LaScO<sub>3</sub> (lanthanum scandate) (R3c); HSE06 (remark: doubtful: the cell and its end members may not have kept one structure); La<sub>2</sub>O<sub>3</sub>–Sc<sub>2</sub>O<sub>3</sub> mixing energy (R-3c endmembers as reference): -66.08 meV atom⁻¹